Simulation summary

Compound, Symmetry, System, Theory, Result
Pt3Co(110) surface, "Pmmm, no. 47", 8.8-Å-thick slab, HSE06, D(E) averaged from about 0.2 eV below to about 0.2 eV above EF 0.427 states/eV per atom; degree of spin polarisation around EF -9.52 %; largest on-site spin moment 2.549 μB
Zr3Fe2Cu, P4/mmm, "(110) surface, 6.6 Å film", r²SCAN, D(E) averaged from about 0.2 eV below to about 0.2 eV above EF 0.808 states/eV per atom
Cr3V(001) surface, "Cmcm, no. 63", 8.1-Å-thick slab, LDA, D(E) averaged from about 0.2 eV below to about 0.2 eV above EF 0.982 states/eV per atom
Cu2NiMn(100) surface, "I4/mmm, no. 139", 5.3-Å-thick slab, LDA, D(E) averaged from about 0.2 eV below to about 0.2 eV above EF 0.794 states/eV per atom; degree of spin polarisation around EF -23.82 %; largest on-site spin moment 3.642 μB
Z-phase CrTaN(100) surface, -, 7.5-Å-thick slab, r²SCAN, D(E) averaged from about 0.2 eV below to about 0.2 eV above EF 0.675 states/eV per atom
Nb2Ta4C5(110) surface, "C2/m, no. 12", 13.5-Å-thick slab, r2SCAN+SOC, D(E) averaged from about 0.2 eV below to about 0.2 eV above EF 0.397 states/eV per atom
Sc5Ru4Au, P4/mmm, -, WC, D(E) averaged from about 0.2 eV below to about 0.2 eV above EF 0.593 states/eV per atom
In4PAs3(11-20) surface, "R-3m, no. 166", 4.0-Å-thick slab, LDA, D(E) averaged from about 0.2 eV below to about 0.2 eV above EF 0.342 states/eV per atom
2H-vanadium diselenide, -, "freestanding sheet, 3 layers thick", rVV10, D(E) averaged from about 0.2 eV below to about 0.2 eV above EF 0.298 states/eV per atom; degree of spin polarisation around EF -61.91 %; largest on-site spin moment 0.961 μB; spin-orbit-induced magnetic anisotropy energy (positive for an easy axis) -0.155 meV per atom; MAE per unit area of the film (positive for easy axis) -2.253 mJ/m²; orbital magnetic moment of the most magnetic element -0.003 μB
Ru2Ir, P-3m1, "(10-10) surface, 7.0 Å film", v2-sregTM, D(E) averaged from about 0.2 eV below to about 0.2 eV above EF 1.270 states/eV per atom
stage-2 lithiated graphite (LiC12), -, "freestanding sheet, 2 layers thick", r2SCAN+D3(BJ), D(E) averaged from about 0.2 eV below to about 0.2 eV above EF 0.130 states/eV per atom
Fe, P6/mmm, "(10-10) surface, 4.5 Å film", PBEsol+SOC, D(E) averaged from about 0.2 eV below to about 0.2 eV above EF 1.189 states/eV per atom; largest on-site spin moment 2.777 μB; largest absolute orbital contribution to an atom's magnetic moment 0.077 μB